Simulation summary

Crystal  System  Theory  Remark  Result
interstitial oxygen close to the interface of o-Hf₀.₅Zr₀.₅O₂(100) with amorphous SiO₂  distance to interface 2 = 1.0 Å, in a-SiO₂, CN(O) = 1 at q = +2, CN(Hf) = 1 and CN(Si) = 1 at q = -2  DFT-HSE06  one site in one model; a metastable level; includes a wider rearrangement of the stack; the defect moves or rebonds away from this site; its depth differs with its charge; this method missed its lab check  defect charge transition energy (+2/+1) above the valence band edge of orthorhombic Hf₀.₅Zr₀.₅O₂ 2.50 eV; (+2/+1) CTL below the CBM of orthorhombic Hf₀.₅Zr₀.₅O₂ 3.06 eV; E(+2/+1) − E_V, with E_V of amorphous SiO₂ 2.98 eV; E_CBM(a-SiO₂) − ε(+2/+1) 4.49 eV; defect charge transition energy (0/-1) above the valence band edge of orthorhombic Hf₀.₅Zr₀.₅O₂ 2.61 eV; (0/-1) CTL below the CBM of orthorhombic Hf₀.₅Zr₀.₅O₂ 2.95 eV
interstitial oxygen close to the interface of o-Hf₀.₅Zr₀.₅O₂(100) with amorphous Al₂O₃  4.1 Å from interface 1 in a-Al₂O₃, bonded to 3 Al for q = 0 and to 3 Al for q = -2  DFT-r2SCAN  one site in one model; the defect moves or rebonds away from this site; the same calculation in HSE06 missed its lab check  defect charge transition energy (0/-2) above the valence band edge of orthorhombic Hf₀.₅Zr₀.₅O₂ 1.44 eV